the gas-phase dissociative electron attachment e⁻ + GaCl2I → GaCl2⁻ + I | PBE0-D3(BJ)//ωB97X-D3(BJ) (remark: not checked against measurements) | E_th (thermochemical, 0 K) -0.08 eV